Calculations on H$_2$O$_2$/HCl oxidation of the Si-H bond in the SiGe cluster model Si(GeH$_3$)$_3$-H, in water (one-step oxidation mechanism, with 3 additional explicit waters, etchant as a preformed complex at 1 M) with ωB97M-V/SMD//B3LYP-D4 (remark: this method missed its lab check; probably too high, as this functional overestimates saddles with a long O-O bond) yield an electronic energy of the transition state relative to the separated reactants (Si-O forms, H-O forms, Si-H breaks, O-O breaks and H transfer) of 93.6 kJ/mol.